We ran ωB97M-V//ωB97X-D3(BJ) on gas-phase bond cleavage in SiH₂Br₂⁻ yielding SiHBr₂ + H⁻ (remark: not checked against measurements) and found that its D(0 K) is 3.71 eV.
When the gas-phase dissociation HfCp2Cl⁻ → HfCp2⁻ + Cl is calculated with ωB97M-V//ωB97X-D3(BJ) (remark: not checked against measurements), the D(0 K) is 5.80 eV.
When the gas-phase dissociation MgMe(OH)⁻ → MgMe⁻ + OH is calculated with ωB97M-V//ωB97X-D3(BJ) (remark: not checked against measurements), the D(0 K) is 3.96 eV.
We ran ωB97M-V//ωB97X-D3(BJ) on the gas-phase dissociation InCl3(NCMe)⁺ → InCl3⁺ + MeCN (NCMe: acetonitrile) (remark: not checked against measurements) and found that its D(0 K) is 2.12 eV.